Simulation summary

formula, symmetry, theory, result, experiment
KPb2PuBr8, P2/m, r²SCAN+U, Js 0.13 T, -
Cu2CoF8, P-1, r²SCAN+U+rVV10, elastic modulus c11 131 GPa; elastic modulus c12 49.8 GPa; elastic modulus c13 69.6 GPa; elastic modulus c22 75.5 GPa; elastic modulus c23 49.3 GPa; elastic modulus c33 127 GPa, -
AuRh₂Y₄, R3̄m, r2SCAN meta-GGA, density of electronic states at εF 0.57 per eV per atom, -
MgNiRhSc, F4̄3m, r2SCAN meta-GGA, free-carrier plasma energy without interband screening 3.83 eV; lowest principal unscreened plasma frequency 3.58 eV; energy of the lowest-lying plasmon 12.92 eV; plasmonic quality factor −ε1/ε2 at 633 nm 0.64; solar-weighted absorptance of an optically thick sample 37 %; visible light transmittance of a 10 nm film 42 %, -
BrCl₃V, P2₁/m, HSE06 hybrid DFT, "calculated smallest direct band-gap energy Eg,dir 1.95 eV", -
La2W2Si2C, C2/m, r2SCAN meta-GGA, 400–700 nm absorption cross section per volume of a sphere in water in the small-particle limit 13 μm²/μm³; 700–1350 nm absorption cross section per volume of a sphere in water in the small-particle limit 5.0 μm²/μm³, -
Br₂I₄TcTl₂, C2/m, HSE06 hybrid DFT, calculated band gap 1.68 eV, -
Br₆PY₄, Pbam, r²SCAN+rVV10, PDOS(EF) of yttrium 4d orbitals per eV per atom of Y 0.42; PDOS(EF) of phosphorus 3p orbitals per eV per atom of P 0.019; PDOS(EF) of bromine 4p orbitals per eV per atom of Br 0.022, -
Cr₂Te₄Ti, C2/m, r²SCAN+rVV10, slope of ln(magnetic moment) vs. ln(volume) 0.41; bulk modulus 57.7 GPa, -
As₂La₂Ni, P6₃/mmc, r2SCAN meta-GGA, shortest Ni–As bond length 2.45 Å; shortest La–As bond length 3.06 Å, -
C10H18CdN4O8, C2/m, r²SCAN+rVV10, valence-band separation Ev1 − Ev2 0.33 eV, -
GeMg₂Rh, P6₃/mmc, r2SCAN meta-GGA, modulus of elasticity in shear 57.0 GPa; elastic modulus (E) 143 GPa; Poisson ratio 0.25; volumetric mass density 5.38 g/cc; bulk modulus 90.2 GPa; elastic anisotropy (universal index) 0.29, -
Hg3USe2F6, C2/m, r²SCAN+rVV10 shifted to the HSE06 gap, "n (λ = 589 nm, E at 12° to c) 2.08; refractive index at 589 nm for light polarized at 9° to b 2.38; real part of the refractive index at 589 nm with the electric field 29° off the a axis 2.65", -
CuLa₂O₁₂Sr₂Ti₃, P4/mmm, r²SCAN+U, La 5d electron count per atom (filled states) 1.1; band center ε_5d − E_VBM of occupied La states -4.68 eV; La 4f electron count per atom (filled states) 0.2; band center ε_4f − E_VBM of occupied La states -3.64 eV; Cu 3d electron count per atom (filled states) 9.2; band center ε_3d − E_VBM of occupied Cu states -3.66 eV, -
NpO₆Pb₂Tl₂, C2/m, r²SCAN+U, calculated band gap 2.19 eV, -
Cl₈H₂KRu, P1̄, HSE06 hybrid DFT, calculated band gap 1.93 eV, -
MgAsS3, C2/m, HSE06 hybrid DFT, calculated band gap 3.17 eV, -
O₉Re₂Sm₃, P1̄, r2SCAN meta-GGA, Sm 5d electron count per atom (filled states) 1.1; band center ε_5d − E_VBM of occupied Sm states -4.95 eV; Re 5d electron count per atom (filled states) 4.5; band center ε_5d − E_VBM of occupied Re states -5.27 eV; O 2p electron count per atom (filled states) 4.9; band center ε_2p − E_VBM of occupied O states -4.39 eV, -
MnPt3, P63/mmc, r2SCAN meta-GGA, magnetization M 1.21 μ_B/atom, "MnPt3 (Cu3Au type, Pm-3m): saturation moment per atom = 1.01 μB (0 K, ordered state)"
AgMnO₈S₂, C2/m, r²SCAN+U, Bader partial charge averaged over Ag sites 0.84 e; Bader partial charge averaged over Mn sites 1.96 e; Bader partial charge averaged over S sites 4.08 e; Bader partial charge averaged over O sites -1.37 e, -
GeMg₂Pt₂, C2/c, r2SCAN meta-GGA, interband imaginary permittivity ε″ at 3 eV 11; interband imaginary permittivity ε″ at 5 eV 7.1, -
Mo₄Ta₃Ti, P4/mmm, r2SCAN meta-GGA, interband imaginary permittivity ε″ at 0.5 eV 55; interband imaginary permittivity ε″ at 0.75 eV 36; interband imaginary permittivity ε″ at 1 eV 29; interband imaginary permittivity ε″ at 1.25 eV 28; interband imaginary permittivity ε″ at 1.5 eV 17; interband imaginary permittivity ε″ at 2 eV 16, -
Fe₃Ni₂Rh₂, C2/m, r2SCAN meta-GGA, μ_Ni 0.87 μB; μ_Rh 0.84 μB, -
Lu2BiGaS6, P21/m, r²SCAN+rVV10, average volume per atom 24.1 Å³/atom, -
Ca₂O₄Zr, Pbam, r²SCAN shifted to the HSE06 gap, energy at which direct absorption first reaches 1 per micrometre 5.86 eV; calculated onset energy in excess of the band gap Eg 0.39 eV; energy at which direct absorption first reaches 10 per micrometre 6.36 eV; α at 589 nm (direct transitions only) 0.00 per μm; ideal solar cell efficiency for a 0.5 μm thick absorber with direct absorption only 0.0 %, -
Ag₅F₁₂Y₂, C2/m, r2SCAN meta-GGA, average volume per atom 15.8 Å³/atom, -
Ba7Sb3O2, I4/mmm, r²SCAN+rVV10, modulus of elasticity in shear 20.6 GPa; elastic modulus (E) 52.8 GPa; Poisson ratio 0.28; volumetric mass density 5.55 g/cc; bulk modulus 40.3 GPa; elastic anisotropy (universal index) 0.13, -
BiC₂PZr₄, P6̄m2, r2SCAN meta-GGA, CIE L* 78; a* coordinate in CIELAB color space -1; yellowness (b*) 14; chroma (C*ab) 14, -
Al₃La₄O₁₀, I4/mmm, r2SCAN meta-GGA, interband imaginary permittivity ε″ at 0.5 eV 0.02; interband imaginary permittivity ε″ at 0.75 eV 0.67; interband imaginary permittivity ε″ at 1 eV 1.6; interband imaginary permittivity ε″ at 1.25 eV 2.7; interband imaginary permittivity ε″ at 1.5 eV 3.5; interband imaginary permittivity ε″ at 2 eV 1.6, -
C₃S₃Ta₂Ti₄, C2/c, r2SCAN meta-GGA, ρλ figure of merit along the worst transport axis 25.5 ×10⁻¹⁶ Ω m², -
AsBaSb₂, C2/m, r²SCAN+rVV10, "ωp 1.78 eV; vF,rms 5.29 ×10⁵ m/s; figure of merit ρ0λ 86.1 ×10⁻¹⁶ Ω m²; plasma frequency along the direction where it is lowest 0.97 eV; maximum plasma energy ħω_p 2.48 eV; figure of merit ρλ along the optimal transport axis 46.8 ×10⁻¹⁶ Ω m²", -
O₁₂P₄Sb, P1̄, r2SCAN meta-GGA, convex hull distance ΔE_hull 48 meV per atom; atomization energy per atom 4.98 eV/atom; volumetric mass density 3.12 g/cc; DFT+SOC formation energy -2.030 eV/atom, -